First-principles data

* Y3InO (I4/mmm, no. 139): DFT (r2SCAN) site-resolved magnetic moment (In) -0.04 μ_B
* Y8RuZn2 (C2/m, no. 12): DFT (r2SCAN) site-resolved magnetic moment (Ru) 0.06 μ_B
* Rb2KPuF6 (C2/m, no. 12): r²SCAN+U site-resolved magnetic moment (Pu) 4.37 μ_B
* Mg2MnGaN4 (Pmn21, no. 31): DFT (r2SCAN) site-resolved magnetic moment (Mn) 1.61 μ_B